zinc-blende Si₀.₅Ge₀.₅, point defect Mn_Si, an ordered alloy, net spin 4 μB at charge -1 and 5 μB at charge -2; HSE06 hybrid DFT; configuration coordinate displacement ΔQ for the -1/-2 transition 1.83 amu^½ Å; maximum atomic displacement between charge states -1 and -2 0.09 Å
m-hafnium oxide, C_O-Hᵢ, on the O site with 3 Hf neighbours at a mean 2.08 Å, net spin 0 μB at charge +3 and 1 μB at charge +2, in a metastable form at charge +2; DD-r²SCAN (remark: it has rearranged away from the named sites; one charge is never the lowest (negative U)); configuration coordinate displacement ΔQ for the +3/+2 transition 3.53 amu^½ Å; maximum atomic displacement between charge states +3 and +2 0.28 Å
alpha-quartz SiO2 in P3221, C on O's site, net spin 1 μB at charge -1 and 0 μB at charge -2; HSE06 hybrid DFT; configuration coordinate displacement ΔQ for the -1/-2 transition 8.50 amu^½ Å; maximum atomic displacement between charge states -1 and -2 1.31 Å
beta-silicon nitride in P6₃/m, hexagonal, point defect Ta_Si, net spin 1 μB at charge 0 and 0 μB at charge -1; DD-r²SCAN (remark: the spin is unsure); configuration coordinate displacement ΔQ for the 0/-1 transition 2.48 amu^½ Å; maximum atomic displacement between charge states 0 and -1 0.16 Å
wurtzite gallium nitride in P6₃mc, hexagonal, Li_Ga-Hᵢ, net spin 2 μB at charge +1 and 1 μB at charge 0; HSE06 hybrid DFT; configuration coordinate displacement ΔQ for the +1/0 transition 1.89 amu^½ Å; maximum atomic displacement between charge states +1 and 0 0.16 Å
Si dangling bond with three O back bonds near the interface of SiO₂ on 4H-SiC{0001} polar faces, 4.6 Å into the amorphous SiO2 from interface 1, the Si face, (0001), of 4H-SiC against SiO2; HSE06 hybrid DFT (remark: one site in one model; this method missed its lab check; includes rebonding); configuration coordinate displacement ΔQ for the +1/0 transition 6.7 amu^½ Å
InGaZnO4 in P2/m, Co on Ga's site, with its cations ordered, net spin 4 μB at charge 0 and 3 μB at charge -1; HISS; configuration coordinate displacement ΔQ for the 0/-1 transition 2.36 amu^½ Å; maximum atomic displacement between charge states 0 and -1 0.17 Å
beta-Ga2O3 in C2/m, Mn on Ga's site, on the Ga site with 6 O neighbours at a mean 2.00 Å, net spin 3 μB at charge +1 and 4 μB at charge 0; HSE06 hybrid DFT; configuration coordinate displacement ΔQ for the +1/0 transition 2.08 amu^½ Å; maximum atomic displacement between charge states +1 and 0 0.24 Å
m-zirconia, point defect Te_O, on the O site with 3 Zr neighbours at a mean 2.09 Å, net spin 0 μB at charge +2 and 1 μB at charge +1, in a metastable form at charge +1; DD-r²SCAN (remark: it has rearranged away from the named sites; one charge is never the lowest (negative U)); configuration coordinate displacement ΔQ for the +2/+1 transition 4.48 amu^½ Å; maximum atomic displacement between charge states +2 and +1 0.40 Å
diamond cubic silicon in Fd-3m, cubic, point defect Pt_Si, net spin 0 μB at charge 0 and 1 μB at charge -1; r2SCAN meta-GGA (remark: the spin is unsure); configuration coordinate displacement ΔQ for the 0/-1 transition 3.32 amu^½ Å; maximum atomic displacement between charge states 0 and -1 0.18 Å
4H-SiC in P63mc, vacancy of C next to a vacancy of C, on the quasi-cubic site of C and the quasi-cubic site of C, net spin 1 μB at charge +1 and 0 μB at charge 0; DD-r²SCAN; configuration coordinate displacement ΔQ for the +1/0 transition 1.30 amu^½ Å; maximum atomic displacement between charge states +1 and 0 0.19 Å